Compound; Case; Method; Remark; Valence band maximum below the vacuum level [eV]
SnAt2; free-standing 2D crystal, parallel bilayer, At-on-Sn stacking; DFT-r2SCAN; -; 5.46
SrH2S2; free-standing 2D crystal, parallel bilayer, H-on-Sr stacking; HSE06+D3; -; 5.97
GaAlSeS; sheet; r2SCAN-L; doubtful; 5.62
gallium selenide; free-standing 2D crystal, bilayer, 0° twist, Se over deeper-lying Se; r2SCAN+D3(BJ); -; 5.65